First-principles data

C₂PbTi₄Zn in P6̄m2 was studied in PET-OMat-S (machine-learned potential), where its shear modulus (Hill average) equals 71.13 GPa, its Young's modulus (Hill average) equals 176.9 GPa, its elastic constant C11 equals 244.2 GPa, its elastic constant C12 equals 75.16 GPa, its elastic constant C13 equals 54.51 GPa and its elastic constant C33 equals 188.9 GPa.
Cd₃MgSe₄ in Amm2 (+3% [100] uniaxial strain) was studied in WC, where its calculated band gap equals 0.66 eV.